At the HISS level, a Sb–Pt defect pair (Sb_Si–Pt_Si) in diamond cubic silicon (Fd-3m, cubic) (M_tot = 1 μ_B at q = 0, M_tot = 0 μ_B at q = -1) (remark: the spin is unsure; such values missed their lab check) shows a vertical emission energy if radiative (electron capture at charge 0) of 0.11 eV, a vertical photoionization energy (electron release from charge -1) of 0.52 eV, a vertical emission energy if radiative (hole capture at charge -1) of 0.90 eV and a vertical photoionization energy (hole release from charge 0) of 1.31 eV.
According to DD-r2SCAN, a vacancy–Hf defect pair (V_Ga–Hf_In) in IGZO (P2/m, monoclinic) (cation-ordered structure, In site coordinated by 6 O, average distance 2.19 Å, total magnetic moment 1 μB for q = +1 and 2 μB for q = 0, metastable configuration for q = +1) (remark: may be a broken-symmetry spin state; one charge is never the lowest (negative U); the carrier changes its orbital on the way; from an extrapolated curve; such barriers missed their lab check, and real ones can be far lower) has a classical capture barrier from the configuration-coordinate curves (hole capture at charge 0) of 0.00 eV.
At the r2SCAN ΔSCF on r2SCAN+rVV10 geometries level, a C atom (bonded to 3 H and N; one of 3 alike) of intact adsorbed AlH3(NMe3) on pristine Ru(0001) (adsorbate coverage of 0.99 per nm²) (remark: not checked against measurements; the hole is probably overscreened in this small cell; a charge-transfer final state, so the main line may lie higher) shows a core-level C 1s binding-energy shift (relative to C bonded to 3 H and N in gaseous AlH3(NMe3), after adding the adsorbate-free surface's work function) of 0.50 eV and a final-state (screening) part of the C 1s shift (relative to C bonded to 3 H and N in gaseous AlH3(NMe3), after adding the adsorbate-free surface's work function) of -1.53 eV.
At the RPBE on rescaled r2SCAN geometries level, an unsupported (100) film with a thickness of 1.24 nm, made of cobalt disilicide (Fm-3m, cubic) (9 atomic layers thick, Si-terminated top and bottom, top side covered with 7.1 ordered O adatoms per nm²) shows a density of states at the Fermi level (per atom of the conductor) of 0.415 states/(eV atom).
At the B2GP-PLYP-D3(BJ)//ωB97X-D3(BJ) level, the gas-phase dissociative electron attachment e⁻ + Mg(OH)(dmap) → Mg(OH)⁻ + dmap (dmap: 1-dimethylamino-2-propoxo) (remark: not checked against measurements) shows a thermochemical threshold energy at 0 K of 3.95 eV.
According to DFT-r2SCAN, a Zn atom (with a share of the trapped electrons; neighbours O at 1.94, 2.05 and 2.06 Å; nearest metal Zn at 2.52 Å; 2.62 Å from the defect) at interstitial H (charge -1; as a hydroxyl; nearest metals Ga at 2.2 Å, Ga at 2.5 Å, Zn at 2.6 Å, Zn at 2.6 Å and Zn at 2.9 Å) in amorphous Ga-Zn mixed oxide with a molar Ga-to-Zn ratio of 1:5 (remark: a learned potential made the glass; it may ionize in a larger cell; metals trap two of the electrons, and in HSE06 such forms are almost never as stable as charge +1) has a gain of s electrons in the atom's sphere (relative to the same atom without the defect) of 0.08.
According to DFT-r2SCAN, a Si dangling bond (backed by two Si and one Ge, a model of the Pb1 centre) with added SH near the interface of SiO2 on Si0.75Ge0.25(001) strained to Si (1.0 Å into the Si0.75Ge0.25 from interface 1) (remark: one site in one model; shallow levels aren't counted; a lower structure may be missing; the passivant also bonds to other atoms; its depth differs with its charge) has a stable charge across the gap of Si0.75Ge0.25 of 0.00 e.
According to r2SCAN on HSE06 geometries, a Zr–Al defect pair (Zr_Y–Al_Y) in cubic yttria (charge 0, spin 1/2, on the Y site with 6 O at a mean 2.28 Å and the Y site with 6 O at a mean 2.28 Å, about C1 symmetry, nucleus: Y with 6 O at 2.24 to 2.42 Å, with the most spin) (remark: hardly checked against measurements for such a metal; the orbital term is left out, and may be large; the isotropic part lacks core polarization) has an isotropic ⁸⁹Y hyperfine coupling a of -47.9 MHz and an axial ⁸⁹Y hyperfine coupling b (A∥ = a + 2b) of -4.62 MHz.